First-principles data

[rev-vdW-DF2] Te₆O₁₁Br₂ (No. 63), Te-site Al (Al_Te) (3-fold site), sublattice concentration 1/12 (remark: doubtful: the moment doesn't fit the electron count, so bands are partly filled on this k-mesh): total magnetic moment per cell = 0.600 μB, maximum local spin moment = 0.064 μB
[PBE+D3(BJ)] ordered Mg₀.₃₇₅Zn₀.₆₂₅O (No. 6), O-site N (N_O) (site 2 of 8), sublattice concentration 1/16: total magnetic moment per cell = 1 μB, maximum local spin moment = 0.465 μB
[RPBE] TiSnO4 (F-43m), Sb substituting for Ti, 1 in 4: total magnetic moment per cell = 1 μB, maximum local spin moment = 0.171 μB
[r2SCAN+D3(BJ)] HfSeS (No. 156), Hf-site Al (Al_Hf) (site 1 of 2), sublattice concentration 1/8 (remark: doubtful): total magnetic moment per cell = 0.210 μB, maximum local spin moment = 0.013 μB
[RPBE] pyrochlore NaSbO₃, neutral Sb vacancy (V_Sb), periodic cell with 40 atoms: total magnetic moment per cell = 5 μB, maximum local spin moment = 0.721 μB
[DFT-PBE] MoSe₂, neutral Mo vacancy (V_Mo) in a sheet, -1% in-plane biaxial strain, 36-atom supercell: total magnetic moment per cell = 2.001 μB, maximum local spin moment = 0.118 μB
[DFT-PBE] Sc₂H₃P₃O₉ (No. 176), neutral H vacancy (V_H), periodic cell with 34 atoms: total magnetic moment per cell = 1 μB, maximum local spin moment = 0.098 μB
[DFT (r2SCAN)] ordered MgSe₀.₅Te₀.₅ (No. 31), Te-site As (As_Te), sublattice concentration 1/8: total magnetic moment per cell = 0.999 μB, maximum local spin moment = 0.297 μB
[PBE+D3(BJ)] ordered In₀.₅Ga₀.₅Se (No. 187), Ga-site Cd (Cd_Ga), sublattice concentration 1/8 (remark: doubtful: the moment doesn't fit the electron count, so bands are partly filled on this k-mesh): total magnetic moment per cell = 0.555 μB, maximum local spin moment = 0.025 μB
[DFT (r2SCAN)] Al₂Ga₄P₅As (No. 25), neutral P vacancy (V_P) (site 1 of 5), periodic cell with 48 atoms (remark: doubtful): total magnetic moment per cell = 0.334 μB, maximum local spin moment = 0.040 μB
[DFT (r2SCAN)] LuH₃O₃ (No. 173), Lu-site Zr (Zr_Lu), sublattice concentration 1/4: total magnetic moment per cell = 1 μB, maximum local spin moment = 0.056 μB
[WC] ordered Ge₁.₅Si₁.₅N₄ (No. 6), Ge-site Ga (Ga_Ge) (site 2 of 3), sublattice concentration 1/6 (remark: doubtful: the moment doesn't fit the electron count, so bands are partly filled on this k-mesh): total magnetic moment per cell = 0.747 μB, maximum local spin moment = 0.095 μB
[DFT (LDA)] alpha-CaF₂, Ca-site In (In_Ca), sublattice concentration 1/8 (remark: doubtful): total magnetic moment per cell = 0.926 μB, maximum local spin moment = 0.322 μB
[DFT (LDA)] RbKH2 (R-3m), neutral H interstitial, 28-atom cell: total magnetic moment per cell = 1 μB, maximum local spin moment = 0.033 μB
[r2SCAN+rVV10] monoclinic WZnO₄, O-site P (P_O) (2-fold site), sublattice concentration 1/16: total magnetic moment per cell = 1 μB, maximum local spin moment = 0.316 μB
[DFT (r2SCAN)] HfNCl, Hf-site Nb (Nb_Hf) in a sheet, sublattice concentration 1/8 (remark: doubtful): total magnetic moment per cell = 0.125 μB, maximum local spin moment = 0.056 μB
[DFT-PBEsol] Cd₃MgS₂Se₂ (No. 156), Mg-site Cu (Cu_Mg), sublattice concentration 1/4 (remark: doubtful: the moment doesn't fit the electron count, so bands are partly filled on this k-mesh): total magnetic moment per cell = 0.568 μB, maximum local spin moment = 0.196 μB
[PBE+D3(BJ)] ZnIn2S4 (P63mc), Fe substituting for Zn, 1 in 6 (remark: doubtful: the moment doesn't fit the electron count, so bands are partly filled on this k-mesh): total magnetic moment per cell = 4.125 μB, maximum local spin moment = 3.208 μB
[DFT-PBEsol] GeSi5N8 (Pm), neutral N vacancy (site 5 of 8), 28-atom cell (remark: doubtful): total magnetic moment per cell = 0.499 μB, maximum local spin moment = 0.070 μB
[DFT-PBE] Zn₂MgO₃ (No. 156), neutral Zn vacancy (V_Zn) (site 2 of 4), periodic cell with 36 atoms (remark: doubtful: the moment doesn't fit the electron count, so bands are partly filled on this k-mesh): total magnetic moment per cell = 1.756 μB, maximum local spin moment = 0.346 μB
[DFT-PBE] cotunnite SrF₂, F-site S (S_F) (3-fold site), sublattice concentration 1/16: total magnetic moment per cell = 1 μB, maximum local spin moment = 0.431 μB
[DFT (r2SCAN)] ordered Ga₁.₅Al₀.₅O₃ (No. 146), Ga-site Ge (Ge_Ga) (site 2 of 3), Ge doping level: 16.7%: total magnetic moment per cell = 0.952 μB, maximum local spin moment = 0.198 μB
[mBJ] ordered Sn₀.₅Si₂.₅N₄ (No. 6), N-site O (O_N) (site 4 of 8), O doping level: 6.25%: total magnetic moment per cell = 1 μB, maximum local spin moment = 0.344 μB
[DFT-PBEsol] AlFeBi₂O₆ (No. 146), Al-site Ge (Ge_Al), sublattice concentration 1/4: total magnetic moment per cell = 19 μB, maximum local spin moment = 3.889 μB